Computed values

| Crystal | System | Method | Remark | Isotropic ²⁷Al hyperfine coupling a [MHz] | Axial ²⁷Al hyperfine coupling b (A∥ = a + 2b) [MHz] |
|---|---|---|---|---|---|
| 2H-aluminum nitride | palladium incorporated on the aluminum sublattice (PdAl), charge 0, spin 3/2, about C3v symmetry, nucleus: Al with 4 N at 1.89 to 1.91 Å, 4.98 Å from the atom with the most spin | r²SCAN on HSE06 geometries | the isotropic part lacks core polarization | 2.00 | 0.38 |